DFT results

SevenNet-l3i5 (machine-learned potential) run on CdZnPb2Sb4 (space group I-4, no. 82) finished: softest optical mode frequency at q = 0 (negative if unstable) = 28.98 cm⁻¹